Computed values

1. monoclinic ZrO$_2$ (P2$_1$/c, monoclinic), (F$_\text{O}$–Nb$_\text{Zr}$) defect complex, charge 0, spin 1, on the O site with 3 Zr at a mean 2.09 Å, about C1 symmetry, nucleus: O with 3 Zr at 2.13 to 2.25 Å and 1 Nb at 2.20 Å, 2.2 Å from the atom with the most spin: r2SCAN on HSE06 geometries (remark: in a test radical the isotropic part was over 25% off the all-electron value) isotropic ¹⁷O hyperfine constant A$_{iso}$ -2.44 MHz, uniaxial hyperfine constant b of the oxygen-17 nucleus (A∥ = a + 2b) -2.37 MHz
2. SiMe3Cl adsorbed on hydroxylated α-Al2O3(0001), with 5.1 terminal OH and 5.1 bridging OH per nm², not dissociated, surface concentration 0.73E14 cm-2: rev-vdW-DF2//r2SCAN+rVV10 (remark: not checked against measurements; at best metastable, as a reacted form is lower in r2SCAN+rVV10) electronic adsorption energy ΔE$_{ads}$, exothermic negative -0.38 eV
3. Ge(111):H (one H atop each top-layer Ge atom) at an added H coverage of 1.6 per nm², 1.25 nm^2 surface supercell: r2SCAN+rVV10 (remark: a rebuilt layer, which a real surface needn't reach; from a provisional projection) average H–Ge ICOHP of added H bonded to 1 Ge -6.01 eV, average H–Ge ICOBI of added H atoms coordinated to 1 Ge 0.90
4. amorphous indium gallium zinc oxide with an atomic ratio of In:Ga:Zn = 1:1:4, Zn atom (bonded to 5 O; to 4 O without the defect; 2.74 Å from the defect) at interstitial H (charge -1; as H on metal; nearest metals Zn at 1.8 Å, Ga at 1.8 Å, Zn at 2.2 Å, Zn at 2.5 Å and Zn at 2.7 Å): r2SCAN (remark: such values missed their lab check; a learned potential made the glass; usually not the lowest form at this charge) ⁶⁷Zn quadrupole coupling constant (C_Q) -18.9 MHz, EFG tensor asymmetry 0.58
5. the reaction HCOOH* → CHOH* + O* on Ir(111) precovered with 1.9 (MeCp) per nm², 1.61 nm² cell: harmonic transition-state theory on r2SCAN+rVV10//rev-vdW-DF2 (remark: the same calculation in rev-vdW-DF2 missed its lab check on clean surfaces' barriers) base-10 logarithm of the forward reaction rate constant in s⁻¹ at 200 °C 4.1, base-10 logarithm of the forward reaction rate constant in s⁻¹ at 300 °C 5.4, base-10 logarithm of the forward reaction rate constant in s⁻¹ at 400 °C 6.4, log10 k$_b$ (s⁻¹ per site, unit coverages) at 300 °C 6.6
6. *Ru(CO)$_4$ → *Ru(CO)$_3$ + *CO on Ru(0001) (CO precoverage 3.9 nm⁻²), cell cross-section 1.02 nm^2: r2SCAN+rVV10//rev-vdW-DF2 (remark: the same calculation in rev-vdW-DF2 missed its lab check on clean surfaces' barriers; a ligand is bound by another atom than usual; an adsorbed state may be short-lived; the barrier may be far too high, as the top wasn't joined to the reactant; no saddle, as the path falls straight to the products) proposed-path barrier height above the adsorbed initial state 0.41 eV
7. amorphous In-Ga-Zn oxide (In:Ga:Zn = 2:1:2), O atom (bonded to 2 In and 1 Ga at 1.84 to 2.17 Å), defect-free, quenched sample 5: LAK on r2SCAN geometries (remark: such values missed their lab check; a learned potential made the glass) oxygen-17 quadrupolar coupling C_Q 5.12 MHz
8. amorphous In-Ga-Zn oxide (In:Ga:Zn = 1:3:6), Zn atom (bonded to 4 O; 3.53 Å from the defect) at an O vacancy holding two H (charge +2; as one H on metal and a hydroxyl; the missing O was bonded to 1 Ga and 3 Zn; nearest metals Ga at 1.6 Å, Zn at 2.1 Å, Zn at 2.1 Å, Zn at 2.6 Å and In at 3.4 Å): HSE06 on r2SCAN geometries (remark: such values missed their lab check; a learned potential made the glass; the sign means little, as η is near 1) ⁶⁷Zn quadrupole coupling constant (C_Q) 12.5 MHz